DFT results

| crystal | symmetry | theory | result |
|---|---|---|---|
| MgAg7Ga2Sn2 | Cmmm | r2SCAN | average volume of magnesium atoms by Bader partitioning 6.2 Å³; average volume of silver atoms by Bader partitioning 20.3 Å³; average volume of gallium atoms by Bader partitioning 17.7 Å³; average volume of tin atoms by Bader partitioning 22.4 Å³ |
| Sc12Ni6Zn | Im-3 | r2SCAN | site-projected magnetic moment of Sc 0.07 Bohr magnetons; site-projected magnetic moment of Ni 0.05 Bohr magnetons |
| AgMoSbO6 | P-31c | r2SCAN | Vzz(Ag) 2.18 ×10²¹ V/m²; quadrupole asymmetry parameter for silver 0.00; Vzz(Mo) 3.89 ×10²¹ V/m²; quadrupole asymmetry parameter for molybdenum 0.00; absolute value of eQV_zz/h at the molybdenum nucleus 2.07 MHz; highest NQR transition frequency for Mo 0.620 MHz |
| C7H16N2O9 | P21212 | r2SCAN+rVV10 | average volume per atom 8.4 A^3/atom |
| C19H15N3O2 | P-1 | r2SCAN+rVV10 | distance between the nearest carbon and hydrogen atoms 1.08 angstrom; distance between the nearest carbon and oxygen atoms 1.32 angstrom; distance between the nearest carbon and nitrogen atoms 1.33 angstrom; distance between nearest carbon atoms 1.37 angstrom |
| CsCeZn2Br8 | R-3 | r2SCAN+U | electron DOS effective mass 24 m0; Nc at room temperature 3e+21 per cm³; ΔE to next CB (same spin) 0.00 eV; E_CBM(opposite spin) − E_CBM 0.85 eV; valence-band density-of-states effective mass 20 m0; valence-band effective DOS at room temperature 2.3e+21 per cm³ |
| AgTaSe3 | Cmcm | r2SCAN | Fermi-level DOS including spin-orbit effects 0.03 per eV per atom |
| Rb4MgCl6 | R-3c | r2SCAN+rVV10 shifted to the HSE06 gap | direct absorption edge (α = 1 μm⁻¹) 6.29 eV; computed excess of the optical onset over the energy gap 0.05 eV; direct absorption edge (α = 10 μm⁻¹) 7.17 eV; direct absorption coefficient at 589 nm 0.00 per μm; ideal solar cell efficiency for a 0.5 μm thick absorber with direct absorption only 0.0 % |
| CuPSe3 | P42/mnm | r2SCAN | electron DOS effective mass 3.0 m0; Nc at room temperature 1.3e+20 per cm³; energy distance from the lowest conduction band to the next 0.00 eV; hole effective mass 1.6 m0; valence-band density-of-states effective mass 3.8 m0; valence-band effective DOS at room temperature 1.8e+20 per cm³ |
| δ-AuSn | P63/mmc | r2SCAN | optical dielectric constant (real part, 633 nm) -30; imaginary part of the dielectric function at 633 nm 24 |
| Zr4InSbN2 | P-6m2 | r2SCAN | interband imaginary permittivity ε″ at 3 eV 13; interband imaginary permittivity ε″ at 5 eV 7.1 |
| Ag2Ta2O3F6 | P212121 | r2SCAN | ΔE_hull 0.0 meV atom⁻¹; cohesive energy Ec 5.44 eV per atom; density 6.68 g/cm³; formation enthalpy with spin-orbit coupling -2.710 eV per atom |
| Lu6IrO12 | R-3 | r2SCAN shifted to the HSE06 gap | computed excess of the optical onset over the energy gap 0.07 eV; direct absorption edge (α = 10 μm⁻¹) 2.11 eV; direct absorption coefficient at 589 nm 7.9 per μm; ideal solar cell efficiency for a 0.5 μm thick absorber with direct absorption only 21.3 % |
| Sc2Pd3Si2 | Pbam | r2SCAN | average volume per atom 16.1 A^3/atom |
| Na3YSb2Te6 | C2/m | r2SCAN+rVV10 | Bader partial charge averaged over Na sites 0.85 e; Bader partial charge averaged over Y sites 1.86 e; Bader partial charge averaged over Sb sites 0.74 e; Bader partial charge averaged over Te sites -0.98 e |
| NbSbO5 | C2/c | r2SCAN+SOC | valence-band spin splitting Δv 0.00 meV; valence-band spin-splitting constant 0.00 eV Å; SOC-induced conduction-band spin splitting 0.00 meV; spin-splitting parameter α of the conduction band 0.00 eV Å |